r²SCAN+rVV10 gives C6H18N2O6S2Zn in C2/c a C 2p electron count per atom (filled states) of 3.0, a carbon 2p band centre (filled states only, valence band top at zero) of -4.81 eV, an O 2p electron count per atom (filled states) of 5.0, an oxygen 2p band centre (filled states only, valence band top at zero) of -3.42 eV, a S 3p electron count per atom (filled states) of 2.1 and a sulfur 3p band centre (filled states only, valence band top at zero) of -5.09 eV.

r²SCAN+rVV10 gives rhombohedral CsLaTeS in R3m a density-of-states mass of conduction electrons of 1.5 m0, a conduction band effective density of states N_c at 300 K of 4.4e+19 cm⁻³, an E_CB2 − E_CB1 of 1.12 eV, a hole mass of 1.1 m0, a m*_DOS,h of 2.1 m0 and a valence band effective density of states N_v at 300 K of 7.6e+19 cm⁻³.

r²SCAN+rVV10 gives Ag3NbCl8 in C222 an average Bader charge of Ag of 0.60 e, an average Bader charge of Nb of 2.42 e and an average Bader charge of Cl of -0.53 e.

DFT-r2SCAN predicts that rhombohedral Mg3Pd4Cu in R-3m has a Pd 4d electron count per atom (filled states) of 9.6, a band center ε_4d − E_F of occupied Pd states of -3.29 eV, a Cu 3d electron count per atom (filled states) of 9.8 and a band center ε_3d − E_F of occupied Cu states of -2.37 eV.

DFT-HSE06 predicts that tetragonal BaMnSi in P4/nmm has a computed energy gap of 0.00 eV.

DFT-HSE06 predicts that monoclinic MnMoSe4 in Cm has a computed energy gap of 0.18 eV.

r²SCAN+rVV10 predicts that triclinic C28H26N4NiS4 in P-1 has an EFG V_zz (Ni) of -15.7 ×10²¹ V/m², an asymmetry parameter η of the Ni EFG tensor of 0.10, a Ni quadrupolar coupling magnitude of 61.3 MHz and a highest Ni NQR frequency of 30.7 MHz.

r²SCAN+U gives Zn2Fe(PO4)2·4H2O in P21/c a K_0 of 57 GPa.

DFT-r2SCAN gives tetragonal BaCu2SnGe in P4/nmm an imaginary part of the interband dielectric function at 0.5 eV of 37, an imaginary part of the interband dielectric function at 0.75 eV of 25, an imaginary part of the interband dielectric function at 1 eV of 19, an imaginary part of the interband dielectric function at 1.25 eV of 17, an imaginary part of the interband dielectric function at 1.5 eV of 16 and an imaginary part of the interband dielectric function at 2 eV of 9.3.

r²SCAN+U+rVV10 predicts that Cs3Fe2Br9 in P63/mmc has a VB1–VB2 splitting in the spin channel of the VBM of 0.00 eV.

DFT-r2SCAN gives tetragonal HfPd9Ga2 in P4/mmm a CIELAB lightness L* of 82, a CIELAB a* of -2, a b* (CIELAB color) of -3 and a chroma C* of 4.

r²SCAN+U gives triclinic Fe6Ti4O15 in P-1 a m_e*[100] of 5.0 m0.

DFT-r2SCAN predicts that monoclinic CrNi6Pt2 in C2/m has a N_3d(E_F) of Cr in states/(eV·Cr atom) of 1.34, a N_3d(E_F) of Ni in states/(eV·Ni atom) of 0.92 and a N_5d(E_F) of Pt in states/(eV·Pt atom) of 0.47.

DFT-r2SCAN predicts that tetragonal Rb2TlHoF6 in I4/m (remark: 4f levels left out) has an E above hull of 32 meV/atom, a ρ_calc of 5.28 g/cc and a spin-orbit-corrected formation energy per atom of -3.327 eV atom⁻¹.

r²SCAN+rVV10 predicts that monoclinic SrSnS2 in P2_1/c has a K_0 of 38 GPa.

r²SCAN+rVV10 gives orthorhombic SrAu2GeSe4 in I222 a density-of-states mass of conduction electrons of 0.48 m0, a conduction band effective density of states N_c at 300 K of 8.3e+18 cm⁻³, an E_CB2 − E_CB1 of 1.51 eV, a hole mass of 0.50 m0, a m*_DOS,h of 0.68 m0 and a valence band effective density of states N_v at 300 K of 1.4e+19 cm⁻³.

r²SCAN shifted to the HSE06 gap predicts that monoclinic Na3Li2TcO6 in C2/m has a refractive index in the long-wavelength limit of 2.31, a high-frequency relative permittivity of 5.33, a refractive index at 589 nm of 2.57, a long-wavelength birefringence of 0.101, a birefringence (λ = 589 nm) of 0.159 and an optical absorption edge at 1 μm⁻¹ (direct transitions only) of 2.86 eV.

DFT-r2SCAN predicts that tetragonal V3As2 in P4/m has a V 3d electron count per atom (filled states) of 4.0, a band center ε_3d − E_F of occupied V states of -1.89 eV, an As 4s electron count per atom (filled states) of 1.6, a band center ε_4s − E_F of occupied As states of -12.00 eV, an As 4p electron count per atom (filled states) of 3.8 and a band center ε_4p − E_F of occupied As states of -4.18 eV.

r²SCAN+rVV10 gives tetragonal Ca3BiP in P4/mbm an EFG V_zz (Bi) of 21.8 ×10²¹ V/m², an asymmetry parameter η of the Bi EFG tensor of 0.08, a Bi quadrupolar coupling magnitude of 223 MHz, a highest Bi NQR frequency of 37.1 MHz, an EFG V_zz (P) of -0.56 ×10²¹ V/m² and an asymmetry parameter η of the P EFG tensor of 0.00.

r²SCAN+rVV10 gives rhombohedral NaPb2InCl6 in R3 a cell volume per atom of 29.0 Å^3/atom.

DFT-r2SCAN gives orthorhombic Ca2LaAg4 in Immm a reflectivity (450 nm) of 61 %, a reflectivity (550 nm) of 63 %, a reflectivity (633 nm) of 66 % and a reflectivity (650 nm) of 67 %.

DFT-r2SCAN predicts that BaMgAlSi2 in I-4m2 has an ε′(633 nm) of 7.4 and an ε_2 at 633 nm of 17.

DFT-r2SCAN gives monoclinic Pd3Au2Sb2 in C2/m a shear modulus G of 12.5 GPa, a modulus of elasticity of 36.3 GPa, a ν of 0.45, a ρ_calc of 12.5 g/cc, a bulk modulus B of 118 GPa and an A_U of 19.

DFT-r2SCAN gives rhombohedral K2AcNp3O12 in R-3m a J_s of 0.075 T and a degree of spin polarisation at the Fermi energy of 100 %.

DFT-r2SCAN predicts that YPd4In8 in I4/mmm has an imaginary part of the interband dielectric function at 3 eV of 14 and an imaginary part of the interband dielectric function at 5 eV of 7.7.

DFT-r2SCAN predicts that cubic BaSrZrSnO6 in F-43m has a shear modulus G of 98.6 GPa, a modulus of elasticity of 247 GPa, a ν of 0.25, a ρ_calc of 6.24 g/cc, a bulk modulus B of 165 GPa and an A_U of 0.05.

DFT-r2SCAN gives orthorhombic Co6Ni5Rh in Cmmm a C11 of 247 GPa, a C12 of 241 GPa, a C13 of 148 GPa, a C22 of 273 GPa, a C23 of 177 GPa and a C33 of 327 GPa.

DFT-HSE06 predicts that Nd2W2O9 in P21/c (remark: 4f levels left out) has a computed min. direct gap of 4.79 eV, a computed E_g (with SOC) of 4.74 eV and a computed spin-orbit-corrected direct band-gap energy of 4.74 eV.

DFT-r2SCAN predicts that orthorhombic CaY2Ag3In3 in Amm2 has an average Bader charge of Ca of 1.37 e, an average Bader charge of Y of 1.64 e, an average Bader charge of Ag of -1.13 e and an average Bader charge of In of -0.42 e.

r²SCAN+U+rVV10 predicts that trigonal BaV2Cl6 in P-31m has an E above hull of 55 meV/atom and a ρ_calc of 3.11 g/cc.

DFT-HSE06 gives Sr2ScSnO6 in Fm-3m a largest magnitude of the magnetisation integrated over one O-centred atomic sphere of 0.18 Bohr magnetons.

DFT-r2SCAN gives Ba3In in P63/mmc a bare intraband plasma frequency ħω_p of 1.82 eV, a smallest eigenvalue of the unscreened plasma frequency tensor of 1.44 eV, a first (lowest) plasmon energy of 8.16 eV, a negative of the ratio of the real to the imaginary part of the permittivity at 633 nm of 0.17, an absorptance averaged over the solar spectrum in the opaque limit of 48 % and a T_vis of a 10 nm film of 38 %.